1. the aqueous cleavage of the Si-Sn bond of SiH3-SnH3 (a cluster model of SiGeSn) by F⁻, 3 further explicit waters, etchant at 1 mol/L, associative path: r2SCAN-D4/SMD//B3LYP-D4 (remark: this method missed its lab check) relative free energy of the product complex (PC) at 25 °C, with the sum of the isolated reactants set to zero -6.5 kJ mol⁻¹
2. wet-etch step in which aqueous OH⁻ cleaves SiH3-H at the Si-H bond, extra explicit waters: 3, etchant: 1 M, mechanism: associative: r2SCAN-D4/SMD//B3LYP-D4 (remark: this method missed its lab check) relative free energy of the product complex (PC) at 25 °C, with the sum of the isolated reactants set to zero -71.8 kJ mol⁻¹
3. Si–Si bond breaking by HF attack on SiH2(OH)-SiH2OH in water (cluster model for Si), extra explicit waters: 3, etchant: 1 M, mechanism: associative: LC-ωPBE-D3(BJ)/SMD//B3LYP-D4 (remark: this method missed its lab check) relative free energy of the product complex (PC) at 25 °C, with the sum of the isolated reactants set to zero -102.0 kJ mol⁻¹
4. Si–O bond cleavage in Si(OSiH3)3-OH (a cluster model of SiO2) by HF2⁻ in aqueous solution, extra explicit waters: 3, etchant: 1 M, mechanism: associative: LC-ωPBE-D3(BJ)/SMD//B3LYP-D4 (remark: this method missed its lab check) relative free energy of the product complex (PC) at 25 °C, with the sum of the isolated reactants set to zero 10.4 kJ mol⁻¹
5. In–As bond cleavage in InCl2(H2O)-AsH2 (a cluster model of InAs) by HBr in aqueous solution, pathway with the new ligand coordinating to the metal first, 3 additional explicit waters, preformed etchant complex at 1 mol/L: r2SCAN-D4/SMD//B3LYP-D4 (remark: this method missed its lab check; includes the metal's uptake of water; the metal may hold too few waters) relative free energy of the product complex (PC) at 25 °C, with the sum of the isolated reactants set to zero -2.5 kJ mol⁻¹
6. reaction of the F⁻ anion with the silicon nitride model compound Si(NHSiH3)2(NH2)-NHSiH3 to break the Si–N bond under aqueous conditions, extra explicit waters: 3, etchant: 1 M, mechanism: associative: r2SCAN-D4/SMD//B3LYP-D4 (remark: this method missed its lab check) relative free energy of the product complex (PC) at 25 °C, with the sum of the isolated reactants set to zero -11.2 kJ mol⁻¹
7. Si–N bond scission in aqueous Si(NH2)3-NHCH3, a molecular model of SiCN, by H2O with the aid of H3PO4, extra explicit waters: 3, etchant: 1 M, mechanism: associative: ωB97M-V/SMD//B3LYP-D4 (remark: this method missed its lab check) relative free energy of the product complex (PC) at 25 °C, with the sum of the isolated reactants set to zero -138.9 kJ mol⁻¹
8. Si–Si bond rupture in aqueous medium with OH⁻ as the etching species (silicon represented by the cluster Si(SiH3)(OH)2–SiH3), extra explicit waters: 3, etchant: 1 M, mechanism: associative: PBE0-D3(BJ)/SMD//B3LYP-D4 (remark: this method missed its lab check) relative free energy of the product complex (PC) at 25 °C, with the sum of the isolated reactants set to zero -104.3 kJ mol⁻¹
9. Si-F cleavage by H3PO4(aq) in SiF3-F, extra explicit waters: 3, etchant: 1 M, mechanism: associative: ωB97M-V/C-PCM//B3LYP-D4 (remark: this method missed its lab check) relative free energy of the product complex (PC) at 25 °C, with the sum of the isolated reactants set to zero 25.7 kJ mol⁻¹
10. Ti–O bond cleavage in Ti(OH)2F-OTi(OH)3 (a cluster model of TiO2) by HF in aqueous solution, microsolvated by 3 extra waters, 1 mol/L etchant, metal binds the entering ligand first: r2SCAN-D4/SMD//B3LYP-D4 (remark: this method missed its lab check; includes the metal's uptake of water; the metal may hold too few waters; forms with a further bridge, which can be much lower, were left out) relative free energy of the product complex (PC) at 25 °C, with the sum of the isolated reactants set to zero -13.2 kJ mol⁻¹
11. the aqueous cleavage of the Ge-O bond of GeCl3-OGeH3 (a cluster model of GeO2) by acid hydrolysis with H3O⁺, 3 further explicit waters, etchant at 1 mol/L, associative path: r2SCAN-D4/SMD//B3LYP-D4 (remark: this method missed its lab check) relative free energy of the product complex (PC) at 25 °C, with the sum of the isolated reactants set to zero 39.6 kJ mol⁻¹
12. Si–O bond cleavage in Si(OSiH3)F2-OSiH3 (a cluster model of SiO2) by HCl in aqueous solution, associative mechanism, 3 additional explicit waters, preformed etchant complex at 1 mol/L: ωB97M-V/C-PCM//B3LYP-D4 (remark: this method missed its lab check) relative free energy of the product complex (PC) at 25 °C, with the sum of the isolated reactants set to zero 75.2 kJ mol⁻¹
13. aqueous cleavage of the Si-N bond of Si(OH)3-NHSiH3 (a cluster model of silicon nitride) by NH2OH (by its O), extra explicit waters: 3, etchant: 1 M, mechanism: associative: r2SCAN-D4/SMD//B3LYP-D4 (remark: this method missed its lab check) relative free energy of the product complex (PC) at 25 °C, with the sum of the isolated reactants set to zero -9.2 kJ mol⁻¹
14. aqueous-phase scission of the aluminum–oxygen bond in Al(OH)2(H2O)-OAl(OH)2(H2O) (a molecular model for Al2O3) by H2O2 (whose oxygen–oxygen bond stays intact), microsolvated by 3 extra waters, 1 mol/L etchant, metal binds the entering ligand first: DLPNO-CCSD(T)/CBS//B3LYP-D4 plus ωB97M-V/SMD solvation (remark: this method missed its lab check; includes the metal's uptake of water; the metal may hold too few waters; forms with a further bridge, which can be much lower, were left out) relative free energy of the product complex (PC) at 25 °C, with the sum of the isolated reactants set to zero 22.4 kJ mol⁻¹
15. Si-Si scission by F⁻(aq) (Si model cluster: Si(SiH3)2(OH)-SiH3), no further explicit waters, etchant at 1 mol/L, associative path: DLPNO-CCSD(T)/CBS//B3LYP-D4 plus ωB97M-V/SMD solvation (remark: this method missed its lab check; with so few waters the separated reactants lie too high, so the etchant seems too reactive) relative free energy of the product complex (PC) at 25 °C, with the sum of the isolated reactants set to zero -113.1 kJ mol⁻¹
16. aqueous etching reaction in which HF acts with HCl to split the Si–N bond of Si(NH2)3-NHSiH3 (a model cluster for Si3N4), associative mechanism, 3 additional explicit waters, preformed etchant complex at 1 mol/L: r2SCAN-D4/SMD//B3LYP-D4 (remark: this method missed its lab check) relative free energy of the product complex (PC) at 25 °C, with the sum of the isolated reactants set to zero -150.4 kJ mol⁻¹
17. the aqueous cleavage of the Si-O bond of SiF2-O in the ring SiF2O(SiH2O)3 (a cluster model of SiO2) by water (helped by H3PO4), 3 further explicit waters, etchant at 1 mol/L, associative path: ωB97M-V/C-PCM//B3LYP-D4 (remark: this method missed its lab check) relative free energy of the product complex (PC) at 25 °C, with the sum of the isolated reactants set to zero 31.4 kJ mol⁻¹
18. In–As bond cleavage in In(OH)2(H2O)-AsH2 (a cluster model of InAs) by HBr in aqueous solution, pathway with the new ligand coordinating to the metal first, 3 additional explicit waters, preformed etchant complex at 1 mol/L: DLPNO-CCSD(T)/CBS//B3LYP-D4 plus ωB97M-V/SMD solvation (remark: this method missed its lab check; includes the metal's uptake of water; the metal may hold too few waters) relative free energy of the product complex (PC) at 25 °C, with the sum of the isolated reactants set to zero -17.9 kJ mol⁻¹
19. the aqueous oxidation of the Ge-S bond of GeH2(OH)-SGeH3 (a cluster model of GeS2) by H2O2, 3 further explicit waters, etchant at 1 mol/L, multistep oxidation: ωB97M-V/C-PCM//B3LYP-D4 (remark: this method missed its lab check) relative free energy of the product complex (PC) at 25 °C, with the sum of the isolated reactants set to zero -160.9 kJ mol⁻¹
20. the aqueous cleavage of the Ga-As bond of Ga(OH)2(H2O)-AsH2 (a cluster model of GaAs) by H2SO4, 3 further explicit waters, etchant at 1 mol/L, its parts already together, a path on which the metal first binds the new group: r2SCAN-D4/SMD//B3LYP-D4 (remark: this method missed its lab check; includes the metal's uptake of water; the metal may hold too few waters) relative free energy of the product complex (PC) at 25 °C, with the sum of the isolated reactants set to zero -41.0 kJ mol⁻¹
21. aqueous cleavage of the Si-N bond of Si(OH)3-NH2 (a cluster model of silicon nitride) by water (helped by NH4⁺), extra explicit waters: 3, etchant: 1 M, mechanism: associative: LC-ωPBE-D3(BJ)/SMD//B3LYP-D4 (remark: this method missed its lab check) relative free energy of the product complex (PC) at 25 °C, with the sum of the isolated reactants set to zero -27.8 kJ mol⁻¹
22. Si–N bond-breaking reaction between HCl and SiF3-NHSiH3 (silicon nitride in the cluster approximation) under aqueous conditions, associative mechanism, 3 additional explicit waters, preformed etchant complex at 1 mol/L: PBE0-D3(BJ)/SMD//B3LYP-D4 (remark: this method missed its lab check) relative free energy of the product complex (PC) at 25 °C, with the sum of the isolated reactants set to zero -17.8 kJ mol⁻¹
23. aqueous-phase rupture of the Si–O linkage in SiF3-OSiH3, a cluster mimicking SiO2, by a pair of HF molecules, associative mechanism, 3 additional explicit waters, preformed etchant complex at 1 mol/L: ωB97M-V/C-PCM//B3LYP-D4 (remark: this method missed its lab check) relative free energy of the product complex (PC) at 25 °C, with the sum of the isolated reactants set to zero 13.8 kJ mol⁻¹
24. aqueous reaction Si(OH)F2-OH + H3PO4 (Si-O bond cleavage), extra explicit waters: 3, etchant: 1 M, mechanism: associative: PBE0-D3(BJ)/SMD//B3LYP-D4 (remark: this method missed its lab check) relative free energy of the product complex (PC) at 25 °C, with the sum of the isolated reactants set to zero 9.3 kJ mol⁻¹